| Crystal | Space group | System | Method | Result |
|---|---|---|---|---|
| tetragonal MnFeNi | I4mm | (100) surface, 3.6 Å thick | MEAM (force field) | surface formation energy 1.97 J/m^2 |
| Hf3CN2 | I4/mmm | neutral O interstitial, 30-atom cell, from the pure elements | DFT (PBE) | formation energy 0.39 eV |
| tetragonal CdZnO2 | P-4m2 | neutral zinc vacancy, 32-atom cell, μi = μi(pure element) | SevenNet-l3i5 (machine-learned potential) | formation energy 4.85 eV |
| covellite CuS | P63/mmc | (0001) surface, 13.5 Å film | PBE+D4 | WF 3.66 eV |